DD-r²SCAN predicts that Nb_Si in quartz (silicon dioxide) [P3221] (global-minimum configuration found for each charge state) (remark: the supercell may bias an open shell's anisotropy; not checked against measurements) has a slope of the formation energy with tensile biaxial strain in the (001) plane (charge 0) of -40 meV/%, a slope of the formation energy with tensile strain under uniaxial stress along [100] (charge 0, minimum over orientations) of -35 meV/% and a slope of the formation energy with tensile strain under uniaxial stress along [100] (charge 0, maximum over orientations) of 16 meV/%.
rev-vdW-DF2 gives the reaction Ni(tmeda)(CH3)Cl* + H* → Ni(tmeda)Cl* + CH4* on Al/Ni-terminated NiAl(110) (tmeda: tetramethylethylenediamine) (remark: this method puts whole depositions too far uphill; a bond is so stretched that an adsorbate may be little more than its pieces) a reaction energy (each species adsorbed separately) of -1.29 eV.
detailed balance with unit sticking on RPBE//rev-vdW-DF2 predicts that MoOBr4 adsorbed on Mo(110) (remark: the same calculation in rev-vdW-DF2 missed its lab check on binding energies; some starts fell apart, so it may be short-lived) has a log10 of the desorption rate constant in s⁻¹ (200 °C) of -27.2, a log10 of the desorption rate constant in s⁻¹ (300 °C) of -19.4 and a log10 of the desorption rate constant in s⁻¹ (400 °C) of -14.0.
HSE06 on r²SCAN+rVV10 geometries gives substitutionally doped 2H-WS2 (P63/mmc, V on W, site fraction 12.5%, N_V = 2.3×10²¹ cm⁻³) (periodically doped bulk layered solid, neutral dopants, cell held at the pristine r2SCAN+rVV10 size and shape, no spin-orbit interaction) (remark: not checked against measurements) an energy of the conduction valley at 0.25 of the way from K to H relative to the band edge (undoped host) of 0.125 eV.
HSE06 on r²SCAN geometries gives a Zn atom (bonded to 4 O at 1.88 to 2.07 Å) in underdense amorphous InGaZnO4 of density 5.24 g/cm³ (pristine structure from quench run 4) (remark: such values missed their lab check; a learned potential made the glass) a quadrupole coupling C_Q of ⁶⁷Zn of -30.8 MHz.
r²SCAN+rVV10 predicts that gadolinium-doped tetragonal Hf0.5Zr0.5O2 (space group P42/nmc) with Gd on 12.5% of its cation sites and compensating vacancies on 3.12% of its O sites (coherent with the (111) plane of the polar phase at +2% biaxial strain, in its own most stable orientation, one SQS supercell (Hf14Zr14Gd4O62)) (remark: the tetragonal cell is distorted, and is tetragonal only on average) has an effective coordination number of Gd of 7.4, a mean bond length of Gd of 2.360 Å, an effective coordination number of Hf of 6.4, a mean bond length of Hf of 2.129 Å, an effective coordination number of Zr of 6.6 and a mean bond length of Zr of 2.156 Å.
transition-state theory on RPBE with PBEsol's prefactor gives a single Cu adatom on a (1×1) Co bilayer on Cu(100) (remark: not checked against measurements; the added element's arrangement is assumed; the prefactor is assumed, and may be tenfold off) a rate per path of exchange with a surface atom (25 °C) of 9.2e-05 s⁻¹, a rate per path of exchange with a surface atom (100 °C) of 0.19 s⁻¹, a rate per path of exchange with a surface atom (250 °C) of 1200 s⁻¹ and a rate per path of exchange with a surface atom (400 °C) of 150000 s⁻¹.
binary-encounter-Bethe (BEB) theory on Hartree-Fock orbitals with an ωB97M-V threshold gives gaseous Co(NMe2) (name: (dimethylamido)cobalt) (remark: not checked against measurements; its ionization threshold is unsure; Hartree-Fock's electronic state may differ from DFT's; a ground state's spin is unsure; spin-contaminated) an electron-impact ionization rate coefficient (Maxwellian electrons, kT = 2 eV) of 1.1e-15 m³/s, an electron-impact ionization rate coefficient (Maxwellian electrons, kT = 3 eV) of 5.3e-15 m³/s, an electron-impact ionization rate coefficient (Maxwellian electrons, kT = 5 eV) of 2.3e-14 m³/s and an electron-impact ionization rate coefficient (Maxwellian electrons, kT = 10 eV) of 9.2e-14 m³/s.
transition-state theory on rev-vdW-DF2//r²SCAN+rVV10 predicts that bis(ethylcyclopentadienyl)ruthenium adsorbed on a full inhibitor layer of aniline (bound by aniline + OH* → C6H6N* + H2O; 3.6 per nm²), less one molecule per cell, on wurtzite-type CoO(0001) surface with a bridging OH coverage of 5.7 nm⁻² (model of the native oxide of Co) (1.40 nm² supercell) (remark: not checked against measurements; the reference layer relaxed to a lower form; this method nearly closes the oxide's gap; with estimated vibrations) has a Arrhenius activation energy of molecular desorption (250 °C) of 0.89 eV, a log10 of the rate constant of molecular desorption in s⁻¹ (150 °C) of 7.6, a log10 of the rate constant of molecular desorption in s⁻¹ (250 °C) of 9.7 and a log10 of the rate constant of molecular desorption in s⁻¹ (350 °C) of 11.0.
r²SCAN+rVV10//rev-vdW-DF2 gives Me-amd adsorbed on Ru(10-15) (Me-amd: N,N'-dimethylacetamidinate) (remark: the same calculation in rev-vdW-DF2 missed its lab check) a formation energy (against CH4(g), NH3(g) and H2(g)) of 2.23 eV.
r²SCAN+rVV10//rev-vdW-DF2 gives CO2 adsorbed on Rh(111) with a precoverage of 9.9 CO nm⁻² (surface cell area 1.01 nm²) (remark: the same calculation in rev-vdW-DF2 missed its lab check on clean surfaces; the slab's lower magnetic state isn't used) an adsorption energy (negative if bound) of -0.43 eV and a change in adsorption energy from the clean surface (positive if weaker) of -0.16 eV.
PBEsol on rescaled r²SCAN geometries predicts that an excess hydrogen atom in a-TaN (one simulation cell, energetically preferred site, three Ta atoms at 1.88, 2.06 and 2.22 Å, ZPE neglected) (remark: not checked against measurements; a learned potential made the glass) has a solution energy at the most stable site (per atom, from H2 gas) of -0.58 eV.
harmonic transition-state theory on r²SCAN+rVV10//rev-vdW-DF2 gives the decomposition SiH3CH3* → SiH2CH3* + H* over MnP-structured RhSi (011), Si termination, axes b < a < c (remark: the same calculation in rev-vdW-DF2 missed its lab check on barriers) a log10 of the forward rate constant in s⁻¹ (200 °C) of 11.8, a log10 of the forward rate constant in s⁻¹ (300 °C) of 11.9, a log10 of the forward rate constant in s⁻¹ (400 °C) of 12.0, a log10 of the backward rate constant in s⁻¹ (300 °C, per site at unit coverages) of 2.5 and a log10 of the reaction probability per collision from the gas (300 °C) of 0.0.
optB88-vdW//rev-vdW-DF2 predicts that PO on Al/Rh-terminated RhAl(110) (remark: the same calculation in rev-vdW-DF2 missed its lab check) has a formation energy (against H2O(g), PH3(g) and H2(g)) of -1.50 eV.
HSE06 hybrid DFT predicts that Be_Ge in zinc blende Ge0.5Si0.5 (μ_i = μ_i(pure element) for every species) (remark: not checked against measurements) has a formation energy with Fermi level in mid gap of 1.38 eV, a most stable charge with Fermi level in mid gap of -2 e, a formation energy with Fermi level at valence band top (charge -1) of 2.07 eV and a formation energy with Fermi level at valence band top (charge -2) of 2.48 eV.
r2SCAN meta-GGA predicts that a freestanding (111) thin film (t = 1.15 nm) of aluminum [Fm-3m] (5 atomic layers thick, top surface covered by an ordered chlorine overlayer at 7.3 atoms nm⁻²) (remark: not checked against measurements; the adsorbed atoms are so close that they probably repel and overlap) has an adsorption energy per Cl atom (against ½ Cl2, negative if bound, without zero-point energy) of -1.57 eV.